First-principles data

r2SCAN-L run on monoclinic NbPtAg₃Pd in C2/m (remark: doubtful: it includes the strain energy of another functional's geometry) finished: total energy with respect to the Pm-ordered phase = 9.824 meV/atom
SevenNet-l3i5 (machine-learned potential) run on monoclinic Co₃RuNi₄Si₄ in Cm (remark: doubtful: it relaxed to a cell whose proportions differ from the given one's by over 8%) finished: total energy with respect to the Pm-ordered phase = 4.916 meV/atom
HSE06 run on monoclinic SrCa₃SiGe in Cm (remark: doubtful: it includes the strain energy of another functional's geometry) finished: total energy with respect to the Pm-ordered phase = -0.002 meV/atom
PET-MAD-S 1.6 (machine-learned potential) run on monoclinic Pb₃GeSe₄ in C2/m (remark: doubtful: it includes the strain energy of another functional's geometry) finished: total energy with respect to the Pm-ordered phase = -3.357 meV/atom
PBEsol run on monoclinic K₂MgZrSe₃S in C2/m, 44% unlike-species pairs, C2/m ordering finished: total energy with respect to the Pm-ordered phase = 7.960 meV/atom
r2SCAN0 run on monoclinic Ba₂Zn₂Se₃S in C2/m (remark: doubtful: it includes the strain energy of another functional's geometry) finished: total energy with respect to the Pm-ordered phase = 0.822 meV/atom
r2SCAN run on monoclinic ordered Al₀.₂₅In₀.₇₅S in C2/m, 50% unlike-species pairs, Cm ordering (remark: doubtful: it includes the strain energy of another functional's geometry) finished: total energy with respect to the Pm-ordered phase = -18.14 meV/atom
r2SCAN+rVV10 run on Mo2SSe3 in Cm finished: total energy with respect to the Pm-ordered phase = 17.43 meV/atom
HSE06 run on triclinic PdPtNi₂Si₄ in P1, 33% unlike-species pairs, P1 ordering (remark: doubtful: it includes the strain energy of another functional's geometry) finished: total energy with respect to the Pm-ordered phase = -2.394 meV/atom
HSE06 run on In4N3P in Cm (remark: doubtful: it includes the strain energy of another functional's geometry) finished: total energy with respect to the Pm-ordered phase = -0.503 meV/atom
HSE12 run on triclinic Hf₃TiRh₄Si₄ in P1̄ (remark: doubtful: it includes the strain energy of another functional's geometry) finished: total energy with respect to the Pm-ordered phase = 0.068 meV/atom
HSE06 run on triclinic ordered Hf₀.₇₅Zr₀.₂₅O₂ in P1̄ finished: total energy with respect to the Pm-ordered phase = -0.175 meV/atom
B1WC run on rhombohedral ordered GaTe₀.₂₅Se₀.₇₅ in R3m (remark: doubtful: it includes the strain energy of another functional's geometry) finished: total energy with respect to the Pm-ordered phase = -4.776 meV/atom
rSCAN run on PdPt3Si4 in Cm (remark: doubtful: it includes the strain energy of another functional's geometry) finished: total energy with respect to the Pm-ordered phase = 1.416 meV/atom
HSE06 run on orthorhombic VMo₃B₄ in Cmc2₁, 50% unlike-species pairs, Cmc21 ordering (remark: doubtful: it includes the strain energy of another functional's geometry) finished: total energy with respect to the Pm-ordered phase = 5.653 meV/atom
PBEsol run on monoclinic Au₂InSb in P2₁/m, 60% unlike-species pairs, P21/m ordering (remark: doubtful) finished: total energy with respect to the Pm-ordered phase = 5.047 meV/atom
r2SCAN+D3(BJ) run on Bi4SeSTe4 in C2/m, C2/m order with 67% unlike pairs finished: total energy with respect to the Pm-ordered phase = -0.018 meV/atom
HSE12 run on orthorhombic Ti₃MoCo₂Si₂Ge in Ima2 (remark: doubtful: it includes the strain energy of another functional's geometry) finished: total energy with respect to the Pm-ordered phase = 1.897 meV/atom
MS1 run on monoclinic In₃GaAl₂Sb₆ in Cm, 50% unlike-species pairs, Cm ordering (remark: doubtful: it includes the strain energy of another functional's geometry) finished: total energy with respect to the Pm-ordered phase = -0.040 meV/atom
HSE06 run on monoclinic ordered InTe₀.₂₅S₀.₇₅ in C2/m, 0% unlike-species pairs, Cm ordering (remark: doubtful: it includes the strain energy of another functional's geometry) finished: total energy with respect to the Pm-ordered phase = 16.75 meV/atom
PBEsol+D3(BJ) run on triclinic CsTlIn₂ICl₃ in P1, 45% unlike-species pairs, P1 ordering (remark: doubtful: it includes the strain energy of another functional's geometry) finished: total energy with respect to the Pm-ordered phase = -31.88 meV/atom
HSE06 run on monoclinic NaLa₂TlSe₃S in C2/m, 42% unlike-species pairs, C2/m ordering finished: total energy with respect to the Pm-ordered phase = 5.616 meV/atom
HSE06 run on orthorhombic Sc₃RhGaAl₂SnGe in Imm2 (remark: doubtful: it includes the strain energy of another functional's geometry) finished: total energy with respect to the Pm-ordered phase = 6.011 meV/atom
rVV10 run on rhombohedral Al₃GaGe₄Se₄ in R3̄m finished: total energy with respect to the Pm-ordered phase = -1.266 meV/atom, G_Hill = 20.11 GPa, Young's modulus E in the Hill approximation = 50.82 GPa, highest Γ-point phonon frequency of the simulation cell = 375.4 cm⁻¹, Hill-averaged Poisson ratio = 0.264
B3LYP run on monoclinic AcLaTl₂Te₃Se in C2/m, 42% unlike-species pairs, Cm ordering (remark: doubtful: it includes the strain energy of another functional's geometry) finished: total energy with respect to the Pm-ordered phase = -1.151 meV/atom
N12 run on monoclinic Ba₂SrCaSe₃S in C2/m, 50% unlike-species pairs, C2/m ordering (remark: doubtful: it includes the strain energy of another functional's geometry) finished: total energy with respect to the Pm-ordered phase = 9.536 meV/atom
r2SCAN run on MgZnO2 in Pna21 finished: total energy with respect to the Pm-ordered phase = -0.760 meV/atom
HSE06+D3(BJ) run on monoclinic ordered PtS₁.₅Te₀.₅ in C2/m (remark: doubtful: it includes the strain energy of another functional's geometry) finished: total energy with respect to the Pm-ordered phase = 14.84 meV/atom
LAK run on monoclinic HfWO₅ in C2/m, 71% unlike-species pairs, Cm ordering (remark: doubtful: it includes the strain energy of another functional's geometry) finished: total energy with respect to the Pm-ordered phase = -46.90 meV/atom
BEEF-vdW run on triclinic Na₂MgZrSeS₃ in P1 (remark: doubtful: it includes the strain energy of another functional's geometry) finished: total energy with respect to the Pm-ordered phase = -3.676 meV/atom
Hartree-Fock run on triclinic Rb₂K₂Ag₂AsP in P1, 67% unlike-species pairs, P1 ordering (remark: doubtful: it includes the strain energy of another functional's geometry) finished: total energy with respect to the Pm-ordered phase = 0.080 meV/atom
PBE0 run on triclinic AlInGa₂PSb₃ in P1, 83% unlike-species pairs, P1 ordering (remark: doubtful: it includes the strain energy of another functional's geometry) finished: total energy with respect to the Pm-ordered phase = -4.581 meV/atom